η-AuSn4 in Ccce, (001) surface, 6.5 Å film | PBEsol | specific surface energy: 0.58 J m⁻²
orthorhombic CdPt₂Sr₂(100) slab in Immm, 6.8 Å thin film | CHGNet 0.3.0 (machine-learned potential) | specific surface energy: 0.57 J m⁻²
orthorhombic O₄TaTi(010) slab in Cmmm, 3.4 Å thin film | PBE | specific surface energy: 0.78 J m⁻²
In2AlAs3 in P3m1, (11-20) surface, 8.5 Å film | r²SCAN (remark: doubtful: it includes the strain energy of another functional's geometry) | specific surface energy: 0.60 J m⁻²
trigonal AlAs₃GaIn(112̄0) slab in P3m1, 6.2 Å thin film | LDA (remark: doubtful: it includes the strain energy of another functional's geometry) | specific surface energy: 0.78 J m⁻²
hexagonal Nb₃Te₄(0001) slab in P6₃/m, 5.5 Å thin film | PBE | specific surface energy: 0.68 J m⁻²
tetragonal Al₂CoCu(110) slab in P4/mmm, 6.1 Å thin film | PBEsol | specific surface energy: 1.80 J m⁻²
B2 CoFe(110) slab, 9.9 Å thin film | SevenNet-0 (machine-learned potential) | specific surface energy: 2.05 J m⁻²
tetragonal GeMoSi(100) slab in I4mm, 6.6 Å thin film | PBE | specific surface energy: 2.24 J m⁻²
cubic Au(111) slab in Fm3̄m, 9.4 Å thin film | PBEsol | specific surface energy: 1.01 J m⁻² [measured: Au (Fm-3m): mean surface energy = 1.4 J/m² (solid-vapor)]
hexagonal AgCaP(101̄0) slab in P6̄2m, 18.0 Å thin film | PET-MAD-S 1.6+D3(BJ) (machine-learned potential) | specific surface energy: 1.35 J m⁻²
orthorhombic C₃HfNbTa(010) slab in Imm2, 6.7 Å thin film | PET-OMat-S (machine-learned potential) | specific surface energy: 1.40 J m⁻²
trigonal Al₂AsP(112̄0) slab in P3m1, 3.9 Å thin film | LDA | specific surface energy: 0.79 J m⁻²
tetragonal As₂Fe₂K(101) slab in I4/mmm, 3.6 Å thin film | PBEsol | specific surface energy: 1.01 J m⁻²
orthorhombic AlAs₃Ga₂(100) slab in Imm2, 8.1 Å thin film | rSCAN (remark: doubtful: it includes the strain energy of another functional's geometry) | specific surface energy: 0.75 J m⁻²
tetragonal AgLi₂Sn₂(001) slab in I4₁/amd, 9.9 Å thin film | PBEsol | specific surface energy: 1.09 J m⁻²
monoclinic Ni₂Pt(001) slab in P2/m, 12.5 Å thin film | vdW-DF-cx (remark: doubtful: it includes the strain energy of another functional's geometry) | specific surface energy: 2.14 J m⁻²
tetragonal AuPd(100) slab in P4/nmm, 8.6 Å thin film | r²SCAN (remark: doubtful: it includes the strain energy of another functional's geometry) | specific surface energy: 1.47 J m⁻²
trigonal CdSn₂Te₃(101̄0) slab in P3̄m1, 7.8 Å thin film | WC | specific surface energy: 0.45 J m⁻²
Ti2NBr in P-6m2, (11-20) surface, 4.6 Å film | PBE | specific surface energy: 0.55 J m⁻²
CsCl-type AlRu(110) slab, 4.2 Å thin film | PET-OMat-S (machine-learned potential) | specific surface energy: 2.23 J m⁻²
orthorhombic BCoW(001) slab in Pnma, 9.8 Å thin film | SevenNet-0 (machine-learned potential) | specific surface energy: 3.74 J m⁻²
monoclinic TiW(100) slab in P2₁/m, 10.9 Å thin film | PBE | specific surface energy: 2.43 J m⁻²
covellite CuS(0001) slab, 5.4 Å thin film | PBEsol | specific surface energy: 0.77 J m⁻²